PET-MAD (a learned potential) gives a Σ27(552) grain boundary in Mo with S for its roomy atom and O for its tight atom an E_seg per defect of -1.37 eV and a grain-boundary free volume of 0.895 Å.
r2SCAN meta-GGA gives a Σ3(112) grain boundary in W with H in hole 1 and H in hole 3 an E_seg per defect of -0.477 eV, a γGB of -0.402 J/m², a grain-boundary free volume of 0.352 Å and a specific grain boundary resistance of 1.087 fΩ m².
PET-MAD (a learned potential) gives the Cu Σ5(210) grain boundary co-doped with one C atom in void 2 and one O atom in place of Cu at the roomy site an E_seg per defect of -0.937 eV, a γGB of -1.13 J/m² and a grain-boundary free volume of 2.16 Å.
PET-MAD (a learned potential) predicts that the Ru (20-23) GB with O_i (site 1) + O_i (site 3) + O_Ru (tight site) has an E_seg per defect of -1.23 eV, a γGB of -0.44 J/m² and a grain-boundary free volume of 0.944 Å.
PET-MAD (a learned potential) predicts that a Σ13(320) GB in Mo with C_i at sites 1 and 3 and C_Mo at the tight site has an E_seg per defect of -0.919 eV, a γGB of 0.453 J/m² and a grain-boundary free volume of 0.486 Å.
r2SCAN meta-GGA gives a Σ17(530) Cu GB (variant 2) with S_Cu at the site of large atomic volume an E_seg per defect of -1.67 eV, a γGB of 0.587 J/m², a grain-boundary free volume of 0.825 Å and a specific grain boundary resistance of 0.4978 fΩ m².
r2SCAN (VASP, on a learned potential's structure, coarse mesh) predicts that a Σ5(210) grain boundary in Cu with C in hole 1 has an E_seg per defect of -0.926 eV and a γGB of -0.0224 J/m².
PET-MAD (a learned potential) predicts that a Σ5(210) grain boundary in Ir with H in hole 2 and Cl for its roomy atom has an E_seg per defect of -1.69 eV and a grain-boundary free volume of 3.16 Å.
r2SCAN (our DFT code, relaxing) predicts that the Cu Σ3(111) grain boundary with B substituted at the loose site has an E_seg per defect of -0.48 eV, a γGB of -1.37 J/m², a grain-boundary free volume of 1.04 Å and a specific grain boundary resistance of 0.5112 fΩ m².
PET-MAD (a learned potential, grain ang: 18, relaxed ang: 13) gives a Σ3(112) grain boundary in Cu with O in hole 1 an E_seg per defect of -0.809 eV, a γGB of -0.182 J/m² and a grain-boundary free volume of 0.563 Å.
r2SCAN (our DFT code) gives a Σ19(331) cobalt grain boundary containing an interstitial fluorine impurity at site 1 an E_seg per defect of -2.36 eV and a γGB of -1.45 J/m².
PET-MAD (a learned potential) predicts that a Σ9(114) grain boundary in Mo with O at interstitial site 1 has an E_seg per defect of -2.10 eV, a γGB of 0.25 J/m² and a grain-boundary free volume of 0.402 Å.
PET-MAD (a learned potential) predicts that a Σ5(310) grain boundary in Mo with S in hole 1 and S for its tight atom has an E_seg per defect of -1.93 eV and a grain-boundary free volume of 1.76 Å.
PET-MAD (a learned potential) gives the C-doped Ru (10-13) GB (interstitial positions 1, 2 and 3 occupied) an E_seg per defect of -0.329 eV, a γGB of -0.0861 J/m² and a grain-boundary free volume of 0.679 Å.
PET-MAD (a learned potential) gives a Σ27(115) grain boundary in Rh with Cl in hole 1 an E_seg per defect of -1.37 eV, a γGB of 0.0941 J/m² and a grain-boundary free volume of 0.883 Å.
r2SCAN meta-GGA predicts that a (10-15) grain boundary in ruthenium with carbon occupying interstice 2, carbon replacing the host atom at the spacious site and sulfur replacing that at the compressed site has an E_seg per defect of -1.11 eV, a grain-boundary free volume of 0.991 Å and a specific grain boundary resistance of 0.8883 fΩ m².
PET-MAD (a learned potential) predicts that a Ru (10-14) grain boundary with interstitial C at sites 1 and 2 and substitutional O at the tight site has an E_seg per defect of -1.11 eV, a γGB of -0.366 J/m² and a grain-boundary free volume of 0.793 Å.
PET-MAD (a learned potential) gives the W Σ11(332) GB with co-segregated interstitial B (site 2), interstitial O (site 3) and substitutional Si (loose site) an E_seg per defect of -2.11 eV, a γGB of -1.96 J/m² and a grain-boundary free volume of 1.17 Å.
PET-MAD (a learned potential) gives a Σ5(210) grain boundary in Ir with B in hole 1 and Si in hole 2, in a 2-fold cell an E_seg per defect of -1.09 eV, a γGB of 0.326 J/m² and a grain-boundary free volume of 0.826 Å.
LDA (VASP, on a learned potential's structure, mesh ang: 48) gives a Σ13(510) grain boundary in W with B at interstitial sites 1 and 3 an E_seg per defect of -3.27 eV.
PET-MAD (a learned potential) gives a Σ5(210) GB in Rh with N substituted at the compressed site an E_seg per defect of -0.721 eV, a γGB of 0.656 J/m² and a grain-boundary free volume of 0.554 Å.
PET-MAD (a learned potential) gives Σ9(114) Cu with Si_i at both GB sites 1 and 2 an E_seg per defect of 0.148 eV, a γGB of 0.861 J/m² and a grain-boundary free volume of 1.02 Å.
PET-MAD (a learned potential) gives a Σ13(510) GB in W with Si_i (site 1) + Cl_W (roomy site) an E_seg per defect of -2.80 eV and a grain-boundary free volume of 1.51 Å.
PET-MAD (a learned potential) predicts that the Ir Σ5(210) grain boundary co-doped with one B atom in void 1 and one Cl atom in place of Ir at the roomy site has an E_seg per defect of -1.20 eV and a grain-boundary free volume of 1.57 Å.